{"formula": "Fe7InN2", "sg": "Fm-3m", "case": "+1.5% biaxial strain in the (001) plane", "xc": "PBEsol+DMFT", "maximum long-time d-shell magnetic moment in the paramagnetic phase [μB]": 2.734, "largest instantaneous d-electron local moment [μB]": 2.898}
{"formula": "LaO2", "sg": "C2/m, #12", "xc": "MS1", "formation energy from the elements [eV/atom]": -3.11}
{"formula": "Mn8P2Sb5As", "sg": "Cm, #8", "xc": "LDA", "magnetization M [Bohr magnetons per atom]": 0.86}
{"formula": "MnCoZn2", "sg": "I4/mmm, #139", "case": "under an applied pressure of 9 GPa", "xc": "WC", "magnetization M [Bohr magnetons per atom]": 1.04}
{"formula": "Fe4Ni5", "sg": "I4/m, #87", "case": "under an applied pressure of 10 GPa", "xc": "PBEsol", "a-axis lattice constant [Å]": 8.511, "cell parameter along the c axis [Å]": 2.581, "mass density [g/cm^3]": 9.183, "average nearest-neighbor distance [Å]": 2.388, "shortest Ni–neighbor distance in the first coordination shell [Å]": 2.382, "d_max from Ni to its first coordination shell [Å]": 2.832}
{"formula": "YGaH6", "sg": "Fm-3m, #225", "xc": "PBEsol", "volume per atom [Å3/atom]": 14.1}
{"formula": "RuAgF6", "sg": "P-31c, #163", "case": "under an applied pressure of 10 GPa", "xc": "PBEsol+DMFT", "maximum long-time d-shell magnetic moment in the paramagnetic phase [μB]": 2.639, "largest instantaneous d-electron local moment [μB]": 2.845}
{"formula": "CrAu2", "sg": "I4/mmm, #139", "xc": "MN15-L", "electronic DOS in a window of about ±0.4 eV centered on the Fermi energy [states/eV per atom]": 0.340, "max. atomic spin moment ms [μB]": 3.967}
{"formula": "C17H22B10", "sg": "P-1", "xc": "PBEsol+D3(BJ)", "remark": "doubtful", "hole eff. mass (directional harmonic avg.) [m_0]": 5.389}
{"formula": "Cu2SiSe3", "sg": "Cc, #9", "xc": "HSE06", "calculated smallest direct gap [eV]": 1.435}
{"formula": "TaNb2Si2", "sg": "P4/mbm, #127", "case": "under biaxial strain of +1.6% in the (110) plane", "xc": "r2SCAN", "lattice strain Δd/d0 of the (110) planes [%]": -1.035}
{"formula": "GdNi2P2", "sg": "I4/mmm, #139", "xc": "PBEsol", "electronic DOS in a window of about ±0.2 eV centered on the Fermi energy [states/eV per atom]": 0.339, "spin polarisation in the vicinity of the Fermi level [%]": -2.49, "max. atomic spin moment ms [μB]": 6.750}
{"formula": "Ru6Ag6CuNi3", "sg": "Fmm2, #42", "case": "under +4.5% shear between [001] and [100]", "xc": "HSE06", "electronic DOS in a window of about ±0.4 eV centered on the Fermi energy [states/eV per atom]": 0.594}
{"formula": "Y2SnTe4", "sg": "P1, #1", "case": "Cm ordered phase", "xc": "HSE06", "mass density [g/cm^3]": 5.455, "average nearest-neighbor distance [Å]": 3.035}
{"formula": "PbGe2Se2Te", "sg": "P3m1, #156", "xc": "MACE-MPA-0 (machine-learned potential)", "volume per atom [Å3/atom]": 27.1}
{"formula": "CoFe3N4", "sg": "Fmm2, #42", "xc": "MACE-MPA-0 (machine-learned potential)", "volume per atom [Å3/atom]": 9.7}